First-principles data

- ScHf3N4 in Pm-3m, F at infinite dilution: PBEsol heat of solution of fluorine on the nitrogen sublattice -2.72 eV, solution energy of F on the N site at saturation 2.26 eV, F_N defect relaxation volume ΔV_rel 3.6 Å³